At the HISS level, the (001) surface of ScSe2 in C2/m (10.4 Å film) shows an IP of 6.09 eV.
At the mBEEF level, Ru2Ni in Cmcm shows an average DOS within approximately ±0.2 eV of the Fermi level of 1.097 states/eV per atom.
At the SevenNet-l3i5 (machine-learned potential) level, La4PAs3 in Cmmm shows a Voigt–Reuss–Hill shear modulus of 33.79 GPa, a Young's modulus (Voigt–Reuss–Hill average) of 86.81 GPa, a Hill-averaged Poisson ratio of 0.285, a polycrystalline longitudinal sound velocity of 4.407 km/s, a transverse sound velocity v_t of the polycrystalline aggregate of 2.418 km/s and an elastic-constant Debye temperature T_D of 260.8 K.
According to PBEsol, KSrBr3 in R-3 has a calculated widest DOS gap near the Fermi level E_F of 4.570 eV and a calculated energy separation between the highest filled and lowest empty states of 4.570 eV.
At the GAM level, Bi6Se4S2Te3 in Cm shows a directionally averaged hole effective mass (harmonic mean) of 0.819 mₑ.
According to PBEsol, neutral Ni on the Hf site (Ni_Hf) (14-fold site) in HfPdNiAl in P-6m2 (32-atom cell) has an average DOS within approximately ±0.4 eV of the Fermi level of 0.577 states/eV per atom.
According to r²SCAN, Au substituting for Ru in CaRu2Ga3 in Cmcm (1 in 8) has a lattice parameter along the a axis of 9.716 Å, a b lattice parameter of 7.867 Å, a cell parameter along the c axis of 5.714 Å, a mean dopant-site bond length (CN = 8) of 2.709 Å and a change in average atomic volume of 0.920 %.
According to HISS, the La4YSn3(101) surface in I4/mcm (13.9 Å film) has a vacuum work function of 3.13 eV.
According to r²SCAN+D3(BJ), a nanosheet of InSnSe3 in P-31m (2 layers) has an electron affinity χ of 4.95 eV.
At the HSE06 level, a neutral S vacancy (site 2 of 4) in CdZn5S4Te2 in P3m1 (36-atom cell, from the pure elements) (remark: doubtful: it includes the strain energy of another functional's geometry) shows a defect formation enthalpy ΔH_f of 3.78 eV.
At the BEEF-vdW level, the Ca3CuN2O(110) surface in P4/mmm (9.8 Å film) shows a vacuum work function of 3.59 eV.
At the r²SCAN level, a neutral N vacancy (next to 1 Al and 3 Ga) in GaAl2N2P in P3m1 (24-atom cell) shows a mean outward relaxation of the nearest neighbours around the defect of -0.123 Å and a maximum host-atom displacement Δr_max of 0.423 Å.
According to PBEsol+SOC, neutral C on the N site (C_N) in Al4CN2O in I-42m (40-atom cell) has a total magnetic moment per cell of 0.998 μ_B, a maximum atom-resolved spin moment of 0.206 μ_B and a magnitude of the largest atomic orbital magnetic moment of 0.000 μ_B.
According to PBEsol, a neutral Ge vacancy (V_Ge) in YRhAl4Ge2 in R-3m (32-atom cell, from the pure elements) has a defect formation enthalpy ΔH_f of 2.15 eV.
At the mBJ level, K2TlInAu4I8 in P222 shows a calculated E_gap of 2.90 eV.
According to PBEsol, the Ti3Co2Al(110) surface in P4/mmm (6.0 Å film) has a calculated E_gap of 0.00 eV.
At the r²SCAN+D3(BJ) level, ZrTiPd2Cu2Al2 in P-4m2 shows an average DOS within approximately ±0.4 eV of the Fermi level of 0.428 states/eV per atom.
At the r²SCAN level, Cu incorporated on the Pd sublattice (Cu_Pd) (site 2 of 3) in Y2Pd4GaSn3 in C222 (1 in 12) shows an average DOS within approximately ±0.4 eV of the Fermi level of 0.452 states/eV per atom.
At the LAK level, Y3Sc2AlN6 in Cm (remark: doubtful: it includes the strain energy of another functional's geometry) shows a ΔE_f of -1.72 eV per atom.
According to HSE06, Br incorporated on the Se sublattice (Br_Se) (site 2 of 3) in a sheet of Hf2PtSe3Te3 (1 in 9) (remark: doubtful: it includes the strain energy of another functional's geometry) has an energy of substitution of -0.19 eV.
At the mBEEF level, Au5Sn in R32 shows an average DOS within approximately ±0.4 eV of the Fermi level of 0.261 states/eV per atom.
At the WC level, NbRuP in Pnma (remark: doubtful: it includes the strain energy of another functional's geometry) shows a ΔE_f of -0.91 eV per atom.
At the PET-OMat-S (machine-learned potential) level, the ZrTiC2(11-20) surface in R-3m (9.5 Å film) shows a surface energy per unit area of 3.00 J/m2.
At the rVV10 level, a nanosheet of PuBr3-type neodymium tribromide (1 layer) shows a directionally averaged hole effective mass (harmonic mean) of 1.283 mₑ and a maximum atom-resolved spin moment of 3.044 μ_B.